According to DFT (LDA), a free-standing 2D crystal of ordered Mo₀.₅W₀.₅Te₂ has a lowest optical phonon at the zone centre (negative if imaginary) of 74.87 cm⁻¹.
According to SevenNet-l3i5 (machine-learned potential), NiWO4 (P2/c) (remark: not the ground state) has a lowest optical phonon at the zone centre (negative if imaginary) of 94.17 cm⁻¹.
According to Stillinger-Weber (force field), ordered HgS₀.₇₅Se₀.₂₅ (No. 156) has a lowest optical phonon at the zone centre (negative if imaginary) of 19.24 cm⁻¹.
At the PET-OMat-S (machine-learned potential) level, Ir₃PdGeSi₃ (No. 6) shows a lowest optical phonon at the zone centre (negative if imaginary) of 78.17 cm⁻¹.
According to DFT-PBE, Ruddlesden-Popper barium orthoplumbate (+3.6% shear strain between [001] and [110]) has a lowest optical phonon at the zone centre (negative if imaginary) of 58.57 cm⁻¹, a mean electronic relative permittivity of 5.189 and a long-wavelength refractive index (mean over directions) of 2.278.
According to PET-OMat-S (machine-learned potential), indium mononitride (+1.2% biaxial strain in the (0001) plane) has a lowest optical phonon at the zone centre (negative if imaginary) of 90.15 cm⁻¹.
According to PET-OMat-S (machine-learned potential), zinc blende Si₀.₅Ge₀.₅ (No. 216) (+3.38% shear strain between [110] and [001]) has a lowest optical phonon at the zone centre (negative if imaginary) of 393.8 cm⁻¹.
According to MACE-MPA-0 (machine-learned potential), Cu₃SSe₂ (No. 63) has a lowest optical phonon at the zone centre (negative if imaginary) of 23.76 cm⁻¹.
According to DFT-PBEsol, a free-standing 2D crystal of SnPtSe₄ has a lowest optical phonon at the zone centre (negative if imaginary) of 77.93 cm⁻¹.
According to DFT-PBEsol, In₂Hf₂O₇ (No. 12) has a lowest optical phonon at the zone centre (negative if imaginary) of 26.92 cm⁻¹, a mean electronic relative permittivity of 3.964 and a long-wavelength refractive index (mean over directions) of 1.991.
According to DFT-PBEsol, TiO2 (P42/nmc) has a lowest optical phonon at the zone centre (negative if imaginary) of -101.9 cm⁻¹, a mean electronic relative permittivity of 8.083, a long-wavelength refractive index (mean over directions) of 2.843 and a birefringence (extraordinary less ordinary index) of -0.447. In the lab, TiO2 (anatase, I41/amd) shows a refractive index of 2.52 (mean index). In the lab, TiO2 (rutile, P42/mnm) shows an electronic permittivity of 7.37 (weighted mean over directions) and a size of the birefringence of 0.287 (mean value).
According to PET-MAD-S 1.6 (machine-learned potential), ordered Al₁.₅Ga₀.₅O₃ (No. 8) (-3% biaxial strain in the (010) plane) has a lowest optical phonon at the zone centre (negative if imaginary) of 161.7 cm⁻¹.
According to SevenNet-0 (machine-learned potential), ordered Hf₀.₅Ti₀.₅O₂ (No. 115) has a lowest optical phonon at the zone centre (negative if imaginary) of -108.3 cm⁻¹.
At the DFT-PBEsol level, ordered Ba₀.₂₅Ca₀.₇₅O (No. 12) shows a lowest optical phonon at the zone centre (negative if imaginary) of 95.30 cm⁻¹.
At the Stillinger-Weber (force field) level, a free-standing 2D crystal of ordered W₀.₅Mo₀.₅S₂ shows a lowest optical phonon at the zone centre (negative if imaginary) of 141.6 cm⁻¹.
According to PET-OMAD-S (machine-learned potential), NbTi3Si4 (Pmmm) has a lowest optical phonon at the zone centre (negative if imaginary) of -31.88 cm⁻¹.
At the DFT-PBEsol level, ordered In₀.₅Ga₀.₅As (No. 156) (+1.5% biaxial strain in the (11-20) plane, other dimensions held) shows a lowest optical phonon at the zone centre (negative if imaginary) of 46.64 cm⁻¹.
According to DFT-PBE, ferroelectric lithium metaniobate (-1% uniaxial strain along [11-20]) has a lowest optical phonon at the zone centre (negative if imaginary) of 143.5 cm⁻¹.
At the SevenNet-l3i5 (machine-learned potential) level, hexagonal Na3Sb (P63/mmc) (+2.4% biaxial strain in the (11-20) plane) shows a lowest optical phonon at the zone centre (negative if imaginary) of 38.77 cm⁻¹.
According to DFT-PBE, ordered Ge₀.₅Si₂.₅N₄ (No. 6) (+1.5% uniaxial strain along [010]) has a lowest optical phonon at the zone centre (negative if imaginary) of 150.2 cm⁻¹.
According to MACE-MPA-0 (machine-learned potential), CrMnTe₂ (No. 44) has a lowest optical phonon at the zone centre (negative if imaginary) of 57.90 cm⁻¹.
According to CHGNet 0.3.0 (machine-learned potential), Nb₃WO₈ (No. 65) (remark: doubtful: it relaxed to a cell whose proportions differ from the given one's by over 8%) has a lowest optical phonon at the zone centre (negative if imaginary) of 50.01 cm⁻¹.
According to PET-OMat-S (machine-learned potential), Pb₃Si₃N₈ (No. 146) has a lowest optical phonon at the zone centre (negative if imaginary) of 61.03 cm⁻¹.
According to DFT-PBE, rock salt tantalum(IV) carbide (No. 225) (-2.4% biaxial strain in the (001) plane, other dimensions held) has a lowest optical phonon at the zone centre (negative if imaginary) of 528.9 cm⁻¹.
According to DFT-PBEsol, WGeSi (No. 107) (at 3 GPa) has a lowest optical phonon at the zone centre (negative if imaginary) of 191.6 cm⁻¹.
According to DFT-PBEsol, lithium metatantalate (No. 167) (-2.25% uniaxial strain along [1-100], other dimensions held) has a lowest optical phonon at the zone centre (negative if imaginary) of -179.8 cm⁻¹.
At the LAK level, Li2IBr (P4/mmm) (remark: doubtful) shows a lowest optical phonon at the zone centre (negative if imaginary) of -124.5 cm⁻¹.
At the SevenNet-0 (machine-learned potential) level, ordered GeS₀.₅Se₀.₅Te (No. 12) (remark: doubtful: it relaxed to a cell whose proportions differ from the given one's by over 8%) shows a lowest optical phonon at the zone centre (negative if imaginary) of 20.73 cm⁻¹.
At the PET-OMat-S (machine-learned potential) level, TiNiCuAl (No. 99) shows a lowest optical phonon at the zone centre (negative if imaginary) of 144.5 cm⁻¹.
According to DFT (LDA), ordered ZnBr₁.₅I₀.₅ (No. 187) has a lowest optical phonon at the zone centre (negative if imaginary) of -42.05 cm⁻¹.
At the SevenNet-0 (machine-learned potential) level, NaAg₄As₂ (No. 166) shows a lowest optical phonon at the zone centre (negative if imaginary) of 43.15 cm⁻¹.
According to Stillinger-Weber (force field), Cd₆STe₅ (No. 115) has a lowest optical phonon at the zone centre (negative if imaginary) of 35.80 cm⁻¹.